DFT results

Formula; Case; Method; Remark; Result
clean InP(110); reaction Si (adatom) + In (top layer) → Si (top layer) + In (adatom) (an adatom's exchange into the top layer), 1.47 nm² cell; HSE06-D3(BJ)//r2SCAN+rVV10; not checked against measurements; reaction energy -1.22 eV
O-vacancy defect in an a-In-Ga-O film composition of In:Ga = 1:1 (atomic); sample average; hybrid DFT (HSE06); "a learned potential made the glass; not checked against measurements; the RPA puts such levels lower in energy"; transition level below conduction band (+2/0, between each charge's most stable site) -0.25 eV
gaseous AuMe(N2); name: (dinitrogen)(methyl)gold; ωB97M-V without VV10//ωB97X-D3(BJ); not checked against measurements; mean static electronic polarizability 9.23 Å³
boundary self-diffusion in fcc Cu along the Σ5 (310)[001] STGB; -; RPBE; the same calculation in r2SCAN missed its lab check; "migration barrier of the Cu vacancy (along [001]) 0.41 eV; migration barrier of the Cu vacancy (along [1-30]) 0.51 eV; migration barrier of the Cu self-interstitial (along [001]) 0.27 eV; migration barrier of the Cu self-interstitial (along [1-30]) 0.61 eV"
tetragonal (P42/nmc) ZrO2 with Ge on 6.25% of the cation sites, the dopants occupying adjacent cation planes in turn, normal to the c axis of the polar phase; variable-cell relaxation to zero stress, Zr30Ge2O64 supercell; HSE06 on r2SCAN+rVV10 geometries; the same calculation in r2SCAN+rVV10 missed its lab check; energy relative to the polar Pca21 phase -19.3 meV per formula unit
w-GaN:(Mg,O) with Mg substituting 4.17% of cations and O substituting 4.17% of anions; stress-free, Ga46Mg2N46O2 SQS supercell, one configuration, monodomain; hybrid DFT (HSE06); the same calculation in r2SCAN+rVV10 missed its lab check; "piezoelectric constant d33 2.9 pm/V; piezoelectric constant d31 -1.5 pm/V; piezoelectric constant d15 -3.1 pm/V; piezoelectric constant d33,f of a clamped film (along c) 2.12 pm/V"
gaseous SnMe3(acac)⁺; doublet, cation of: (acetylacetonato)trimethyltin; ωB97X-D3(BJ); -; zero-point energy 5.992 eV
perovskite SrTiO3 with 1 La for Sr and 1 Al for Ti in 8 formula units; one quasi-random cell, stress-free, space group P1; r2SCAN+rVV10; not checked against measurements; "mean bond length of Al 1.930 Å; shortest bond of Al 1.927 Å; effective coordination number of Al 6; largest displacement of Al from its ideal site 0.01 Å; largest displacement of O from its ideal site 0.28 Å"
HF-facilitated splitting of the Si–N linkage of Si(NHSiH3)3-NH2 (a molecular model of silicon nitride) by water in aqueous media; microsolvated by 3 extra waters, 1 mol/L etchant, associative route, not the most favorable path found; r2SCAN-D4/SMD//B3LYP-D4; "this method missed its lab check; ωB97M-V's Si-N barriers are far below those from measured etch rates"; Gibbs energy barrier at 25 °C (largest rise from the reactants or any minimum reached first) 86.8 kJ/mol
bare m-ZrO2(-111) surface; "C atom (in C9H24HfN3; bonded to 3 H and C; one of 3 alike) of the adsorbed product of the step Hf(NEtMe)4 → Hf(NEtMe)3* + NEtMe*, adsorbate coverage of 0.75 per nm²"; r2SCAN ΔSCF on r2SCAN+rVV10 geometries; "its lab check passed, but had no case like this; the product may have lower forms"; core-level C 1s binding energy (from the vacuum level of the adsorbate-free surface, calibrated to one measured line) 289.96 eV
reaction MoCl4* + SiCl3* → MoCl3* + SiCl4* on Si-terminated hexagonal MoSi2(10-11); -; r2SCAN+rVV10//rev-vdW-DF2; "this method puts whole depositions too far uphill; the surface itself rearranges"; reaction energy (each species adsorbed separately) -0.20 eV
AlCl3 adsorbed on Ru(0001), with a full layer of H in fcc hollows; coverage 0.99 per nm², intact; rev-vdW-DF2; "not checked against measurements; counts from the monomer, though the vapour can be largely dimers"; adsorption energy (negative if bound) -0.60 eV
clean Si(100)-p(2×2) surface with asymmetric dimers; "C atom (in C2H6N; bonded to 3 H and N; one of 2 alike) of the adsorbed product of the step SiMe3(NMe2) → SiMe3* + NMe2*, adsorbate coverage of 0.85 per nm²"; r2SCAN on r2SCAN+rVV10 geometries; the product may have lower forms; "Bader charge of C (ground state) 0.37 e; Bader charge of C (with the core hole, counting its charge) -0.76 e; adsorbate's gain of Bader electrons with the core hole (which overstates the charge transfer) 0.13; range of the initial-state C 1s shifts over the like atoms (highest less lowest) 0.13 eV"
added Si atom in a-TiN; geometry-optimized from the largest cavities, site average; DFT (r2SCAN); a learned potential made the glass; "Bader charge of Si (at rest) 1.40 e; Bader volume of Si (at rest) 10.7 Å³; magnetic moment of Si (at rest) 0.0 μB; distance from Si to its nearest atom (at rest) 1.78 Å"
a-In-Ga-O (cation ratio In:Ga = 2:1); "In atom (bonded to 6 O; 3.98 Å from the defect) at an O vacancy holding one H (charge +1; as H on metal; the missing O was bonded to 1 In and 2 Ga; nearest metals Ga at 2.1 Å, Ga at 2.5 Å, In at 3.1 Å, Ga at 3.2 Å and Ga at 3.6 Å)"; DFT (r2SCAN); "such values missed their lab check, which had only other elements; a learned potential made the glass"; "quadrupole coupling C_Q of ¹¹⁵In 124 MHz; field-gradient asymmetry η 0.54"
BiCl3 adsorbed on hydroxylated α-cristobalite SiO2(101) with 4.9 single Si–OH groups per nm²; molecularly adsorbed at 0.61 per nm²; HSE06-D3//r2SCAN+rVV10; the same calculation in r2SCAN+rVV10 missed its lab check; adsorption energy (negative if bound) -1.13 eV